Calculated properties

| Formula | Space group | System | Functional | Remark | Result |
|---|---|---|---|---|---|
| sapphire (Al2O3) | - | nickel-for-aluminum substitution, charge +1, no free-carrier scattering, 1e20 defects/cm³, averaged over directions | PBEsol (partly with r2SCAN force constants) + T-matrix and Boltzmann transport | the same calculation in r2SCAN missed its lab check on dopants that give free carriers; the defect's scattering is probably a little low | κL (300 K, defect IFC perturbation only) 34.6 W/m-K |
| amorphous phase of In-Ga-Zn-O with 1:1:4 cation stoichiometry | - | O atom (bonded to 1 Ga and 3 Zn; 3.53 Å from the defect) at interstitial H (charge -1; as a hydroxyl; nearest metals Zn at 2.3 Å, In at 2.6 Å, Ga at 2.7 Å, In at 2.8 Å and Ga at 2.8 Å) | r2SCAN | such values missed their lab check; a learned potential made the glass; it may ionize in a larger cell; metals trap two of the electrons, and in HSE06 such forms are almost never as stable as charge +1 | ¹⁷O quadrupole coupling C_Q (eQV_zz/h) 1.94 MHz; electric field gradient asymmetry parameter 0.26 |
| 4H-SiC (P63mc) with B on 2.08% of the C sites (1.0×10²¹ cm⁻³) | - | periodic array of neutral dopants, site beside 4 Si (quasi-cubic), at the undoped r2SCAN lattice, site symmetry 3m, no spin-orbit coupling | HSE06 on r2SCAN geometries | not checked against measurements | theoretical energy gap of the pure host crystal 3.136 eV |
| electron-impact dissociative attachment of RuS2 gas forming RuS and S⁻ | - | - | ωB97M-V//ωB97X-D3(BJ) | not checked against measurements; unsure, as CCSD(T) disagrees; a ground state's spin is unsure | reaction threshold energy from thermochemistry at 0 K 1.27 eV |
| the aqueous cleavage of the Si-O bond of Si(OH)3-OSiF3 (a cluster model of SiO2) by HF2⁻ | - | 3 further explicit waters, etchant at 1 mol/L, associative path | ωB97M-V/SMD//B3LYP-D4 | this method missed its lab check | gas-phase electronic component of the free-energy barrier at 25 °C -139.0 kJ/mol; continuum solvation contribution to the Gibbs energy of activation at 25 °C 93.3 kJ/mol; vibrational zero-point term in the activation Gibbs energy at T = 25 °C 12.6 kJ/mol; thermal contribution to the activation enthalpy (excluding zero-point energy) at 25 °C -3.7 kJ/mol; entropic barrier −TΔS‡ at 25 °C 64.4 kJ/mol |
| bare Ru(0001) | - | band of the Mo-Cl stretch of Cl bonded to Mo (mixed with the Ru-O stretch of O bonded to Mo and Ru; one mode per cell) at the reacting site after the step MoO2Cl2 → MoO2Cl* + Cl*, 1.0 nm² cell | rev-vdW-DF2 | the product may have lower forms | average length of the bonds undergoing the stretching vibration 2.269 Å |
| F-bearing a-SiO2 + 5.5 HF(ads)/nm² in a rearranged geometry | - | 1.45 nm² cell | r2SCAN+rVV10 | a rebuilt layer, which a real surface needn't reach; one patch of a glass that a learned potential made | pre-modification mean Bader charge, lifted surface Si bonded to 2 added F 3.37 e; average Bader charge after modification on lifted surface Si bonded to 2 added F 3.39 e; average length of the intact Si–O back bonds before surface modification (lifted surface Si bonded to 2 added F) 1.607 Å; ⟨d(Si–O)⟩ after modification (unbroken back bonds, lifted surface Si bound to 2 added F) 1.589 Å |
| gaseous RuOF⁻ | - | quintet, anion of: fluorooxoruthenium | ωB97M-V//ωB97X-D3(BJ) | the singlet is spin-contaminated, so the true gap may differ much; a ground state's spin is unsure | quintet-to-singlet electronic energy change -0.02 eV |
| H/Si(111) (1 ML, on-top sites) | - | ordered monolayer of the alkene C20H40 (Si-H* + R-CH=CH2 → Si-CH2CH2R*, R = octadecyl), 3.13 molecules per nm², 2 per cell | rev-vdW-DF2 | this kind of calculation missed its lab check; such changes were mostly too negative | change in work function after coating, taken as the vacuum-level step with band bending neglected -0.68 eV |
| Si–C bond cleavage in the SiC or SiCO cluster model Si(CH2SiH3)2F-CH2SiH3 by HF2⁻ in aqueous solution | - | 3 further explicit waters, etchant at 1 mol/L, direct path with no adduct | ωB97M-V/SMD//B3LYP-D4 | this method missed its lab check; the change with temperature is unreliable; B3LYP-D4 and ωB97M-V disagree, so the saddle may be misplaced | Gibbs free energy barrier at 80 °C (largest rise from the reactants or any preceding minimum) 163.3 kJ/mol; log10(k_Eyring/s⁻¹) per bond at 80 °C with 1 mol/L etchant -11.3 |
| Cu | Fm-3m | Si-F pair (Si on Cu's site and F on Cu's site), 108-site supercell | RPBE on rescaled r2SCAN geometries | the same calculation in r2SCAN missed its lab check on indium's pairs in Cu and Ag | binding energy of the lowest-energy configuration found (positive = attractive) 0.099 eV |
| titanium incorporated at one Si lattice site 4.5 Å beneath the CoSi2(111) surface (Si-terminated) | - | - | r2SCAN+rVV10 on rescaled rev-vdW-DF2 geometries | the same calculation in rev-vdW-DF2 missed its lab check on pure metals; the thin clean slab is slightly more stable with its upper planes slid | reaction energy ΔE for host + Ti(s) → Ti-substituted host + Si(s) 0.00 eV; segregation energy ΔE_seg referenced to a like site 6.1 Å beneath the surface (negative values favour this site) 0.04 eV |
| InGaZnO4 (amorphous, 6.9 surface OH per nm²) | - | Cl atom (bonded to Ti, and to In of the surface) of intact adsorbed TiCl4, coverage 0.86 per nm² | r2SCAN+rVV10 | one small patch, and a learned potential made the glass; the surface is metastable, as it has a lower form; a bond of the surface opens | chlorine–titanium bond length 2.49 Å; adsorbate–substrate bond distance d(Cl–In) 2.52 Å; perpendicular height above the outermost heavy atom of the adsorbate-free substrate 1.0 Å |
| gas-phase dissociative electron attachment e⁻ + HfCl(OEt) → HfCl + OEt⁻ | - | - | r2SCAN-D4//ωB97X-D3(BJ) | not checked against measurements; the spin-orbit correction may lower a closed shell slightly too much | reaction threshold energy from thermochemistry at 0 K 3.77 eV |
| bare (-111) surface of monoclinic ZrO2 | - | C atom (bonded to O and Mo; one of 5 alike) of intact adsorbed Mo(CO)6, coverage 0.75 per nm² | r2SCAN+rVV10 | - | carbon–oxygen bond length 1.14 Å; carbon–molybdenum bond length 2.11 Å; perpendicular height above the outermost heavy atom of the adsorbate-free substrate 4.0 Å |
| monoclinic HfO2 | - | tin-for-hafnium substitution, charge -2, no free-carrier scattering, averaged over directions | r2SCAN + T-matrix and Boltzmann transport | this method missed its lab check on dopants that give free carriers; the defect's scattering is probably a little low; the host's anharmonic force constants fit less well than usual | defect density threshold for 10% suppression of κph at T = 300 K 5.1e+19 per cm³; defect density threshold for 50% suppression of κph at T = 300 K 7.2e+20 per cm³ |
| SiHCl3 on Mo(110) precovered with 0.5 ML O in threefold hollow sites, (2×1) cell | - | coverage 0.89 per nm², intact | r2SCAN+rVV10 | at best metastable, as a reacted form is lower in r2SCAN+rVV10 | surface distortion energy 0.01 eV; energy cost of distorting the adsorbate from its free geometry to its adsorbed geometry 0.01 eV; interaction energy between the distorted adsorbate and distorted surface -0.58 eV; nonlocal correlation contribution to the adsorption energy (dispersion) -0.39 eV; zero-point vibrational energy difference upon adsorption 0.01 eV; largest harmonic wavenumber of the adsorbed species 2332 1/cm |
| atomic N adsorbed on hydroxylated wurtzite ZnO(0001), with 5.6 bridging OH per nm² | - | coverage 0.92 per nm² | rev-vdW-DF2//r2SCAN+rVV10 | not checked against measurements; the slab has an unscreened polarization field; a bond of the surface opens | adsorption energy E_ads (negative = exothermic) -2.22 eV; binding energy relative to ½ N2 (negative = more stable than ½ N2) 2.94 eV |
| gaseous Rh(Me-amd)2⁺ | - | singlet, cation of: bis(N,N'-dimethylacetamidinato)rhodium | ωB97M-V//ωB97X-D3(BJ) | a ground state's spin is unsure; spin-contaminated | S–T gap E_triplet − E_singlet (without ZPVE) 0.03 eV |
| gas-phase ion-pair dissociation e⁻ + SiH2Br → SiHBr⁺ + H⁻ + e⁻ | - | - | ωB97M-V//ωB97X-D3(BJ) | not checked against measurements | reaction threshold energy from thermochemistry at 0 K 10.62 eV |
| bare Ag(111) | - | ordered monolayer of the thiol C18H38S (R-SH → RS* + ½ H2, R = octadecyl), 3.97 molecules per nm², 2 per cell | r2SCAN+rVV10 on rev-vdW-DF2 geometries | not checked against measurements | bare-substrate work function 4.56 eV |
| amorphous Ta2O5 with 4.7 OH per nm² | - | reaction O-H* + Hf(NMe2)4 → O-Hf(NMe2)3* + HNMe2 (Hf(NMe2)4 = tetrakis(dimethylamido)hafnium) at a full inhibitor layer of trimethoxy(propyl)silane (bound by Si(nPr)(OMe)3 + H* → SiC5H13O2* + CH4O; 1.6 per nm²), less one molecule per cell,, 1.27 nm² cell | HSE06-D3(BJ)//r2SCAN+rVV10 | not checked against measurements; one patch of a glass that a learned potential made; the slab has a lower form | energy of the adsorbed products relative to the separated reactants -2.81 eV; overall reaction energy, separated reactants to separated products -1.92 eV |
| gaseous WO(NH2)⁻ | - | triplet, anion of: amidooxotungsten | ωB97X-D3(BJ) | a ground state's spin is unsure | distance between the tungsten and oxygen atoms 1.727 Å; distance between the tungsten and nitrogen atoms 2.007 Å; angle between the W–N and W–O bonds 143 degrees |
| the reaction acac* → CH3C(O)CC(CH3)O* + H* on Ru/Si-terminated CsCl-type RuSi(110) | - | acac: acetylacetonate | r2SCAN+rVV10//rev-vdW-DF2 | the same calculation in rev-vdW-DF2 missed its lab check | ETS − EIS, with the adsorbed reactant as initial state 0.64 eV |
| amorphous phase of In-Ga-Zn-O with 2:1:1 cation stoichiometry | - | O atom (bonded to 3 In and 1 Zn; to 3 In without the defect; 3.74 Å from the defect) at an O vacancy holding two H (charge 0; as two H on metals; the missing O was bonded to 1 In, 1 Ga and 2 Zn; nearest metals In at 1.9 Å, Ga at 2.0 Å, Zn at 2.1 Å, Zn at 2.2 Å and Zn at 3.6 Å) | r2SCAN | not checked against measurements; a learned potential made the glass; with the core hole its sign may differ | initial-state ΔBE(O 1s) vs. the O mean in the defect-free film -0.26 eV; O 1s binding energy shift without final-state effects, relative to the same atom in the absence of the defect 0.07 eV |
| Pca2_1 HfO2:Y with 6.25% Y on the cation sublattice and 1.56% compensating plus 3.12% uncompensated V_O on the O sublattice | - | stress-free, one quasi-random Hf30Y2O61 cell | HSE06 | not checked against measurements; an electronic state is unsure | one third of the trace of the static dielectric tensor at fixed strain 20.8; ε∞ (mean) 4.70; static relative permittivity εr along the long axis a at constant strain 18.5; static relative permittivity εr along the b axis at constant strain 22.0; clamped static relative permittivity along the polar axis c 21.8 |
| polar orthorhombic (Pca21) HfO2 with Zr on 25% of the cation sites, with the dopants filling adjacent cation planes in turn, normal to the polar phase's b axis | - | stress-free, Hf24Zr8O64 cell, uniform polarization reversal with oxygen crossing the cation planes, through Pbcm | LDA | not checked against measurements | polarisation switching barrier 157.5 meV per formula unit; energy of the switched state relative to the initial state, with the dopant sites unchanged -0.1 meV per formula unit; ferroelectric polarization Ps along c, half of the total reversal 2P_s 67.0 μC/cm² |
| the aqueous cleavage of the Ge-Ge bond of GeH(GeH3)F-GeH3 (a cluster model of germanium) by HF | - | 3 further explicit waters, etchant at 1 mol/L, an alternative to the lowest path found, direct path with no adduct | ωB97M-V/SMD//B3LYP-D4 | this method missed its lab check; ωB97M-V's barriers for Ge and SiGe are far above those from measured etch rates | Gibbs free energy barrier at 25 °C (largest rise from the reactants or any preceding minimum) 147.7 kJ/mol |
| N on O's site in amorphous In-Ga-Zn oxide (In:Ga:Zn = 3:1:2) | - | at an O site originally bonded to In at 2.08 Å, In at 2.09 Å, In at 2.12 Å | DD-PBE0 | a learned potential made the glass; not checked against measurements, and a related check on crystals missed; a single hole may be bound too weakly; one site in one model | (+/0) level's depth below the conduction band minimum 1.29 eV; (0/-) level's depth below the conduction band minimum 0.52 eV; (+/0) level relative to the valence band maximum 1.64 eV; (0/-) level relative to the valence band maximum 2.42 eV |
| Ir(111)-(2×2) with 0.25 ML of O in fcc sites | - | O atom (bonded to C, and to Ir of the surface) of intact adsorbed acetone, coverage 0.98 per nm² | r2SCAN+rVV10 | - | oxygen–carbon bond length 1.24 Å; adsorbate–substrate bond distance d(O–Ir) 2.12 Å; perpendicular height above the outermost heavy atom of the adsorbate-free substrate 0.9 Å |
| the Σ3 (110)/(114)[1-10] asymmetric tilt grain boundary in bcc W | - | - | r2SCAN | not checked against measurements | work of separation of the interface 5.45 J/m2 |
| gas-phase ion-pair formation e⁻ + Ga(dmae) → Ga⁺ + dmae⁻ + e⁻ | - | dmae: 2-dimethylaminoethoxo | r2SCAN-D4//ωB97X-D3(BJ) | not checked against measurements | reaction threshold energy from thermochemistry at 0 K 8.82 eV |